Simulation summary

[r2SCAN+rVV10 on rev-vdW-DF2 geometries] bare (111)-oriented copper surface, ordered monolayer of the phosphonic acid C2H7O3P (R-PO(OH)2 → RPO3H* + ½ H2, R = ethyl), 4.55 molecules per nm², 1 per cell (remark: not checked against measurements): SAM formation energy per molecule vs the unfunctionalized surface and gas-phase precursor (negative if exothermic) = -1.74 eV, bare-substrate work function = 4.94 eV
[BEEF-vdW on rev-vdW-DF2 geometries] Al2O3(0001) (α phase, clean surface), ordered monolayer of the phosphonic acid C18H39O3P (R-PO(OH)2 → RPO3H* + H*, R = octadecyl, H* on a surface anion), 2.56 molecules per nm², 1 per cell (remark: not checked against measurements; protons moved, so the layer isn't quite the equation's product; includes a rearrangement of the surface): SAM formation energy per molecule vs the unfunctionalized surface and gas-phase precursor (negative if exothermic) = -5.15 eV
[optB88-vdW on rev-vdW-DF2 geometries] bare monoclinic HfO2(-111), ordered monolayer of the phosphonic acid C8H19O3P (R-PO(OH)2 → RPO3H* + H*, R = octyl, H* on a surface anion), 4.58 molecules per nm², 2 per cell (remark: not checked against measurements; a proton has passed between the heads, so the equation gives their average form): SAM formation energy per molecule vs the unfunctionalized surface and gas-phase precursor (negative if exothermic) = -3.56 eV